Calculated properties

formula  space group  system  method  site-projected magnetic moment of the outermost Gd atoms [μ_B]
Gd2Mo2C3  C2/m  (100) face, top layer half a plane of C, then Gd  DFT (r2SCAN)  6.97